{"compound": "alpha-quartz SiO2", "system": "Mg(Si)-B(Si) pair, charge -1, C1 symmetry, local vibrational mode: the highest of 4", "method": "r2SCAN", "remark": "its lab check passed, but had no case like this", "vibrational frequency in the harmonic approximation [cm^-1]": 1381, "ω_harm (defect B: ¹¹B → ¹⁰B) [cm^-1]": 1420, "harmonic vibrational frequency with ¹⁸O substituted for ¹⁶O at an O site 1.36 Å from the defect B atom [cm^-1]": 1368}
{"compound": "clean Si(111)-2×2 with adatoms", "system": "band of the rock of GeH3 bonded to Si (2 modes per cell) at the reacting site after the step GeH4(g) → GeH3* + H* (at an adatom and the nearest rest atom (bare Si and bare Si)), simulation cell of 1.5 nm²", "method": "r²SCAN+rVV10", "remark": "the product may have lower forms", "intensity-weighted average harmonic wavenumber [cm^-1]": 446, "harmonic frequency of the deuterated isotopologue (D replacing H) [cm^-1]": 338}